First-principles data

When CuF3 (space group R-3c, rhombohedral) (+1.2% biaxial strain in the (10-10) plane) is calculated with PET-OMAD-S+D3(BJ) (machine-learned potential) (remark: without LO-TO splitting), the highest Γ-point phonon frequency is 559 cm^-1.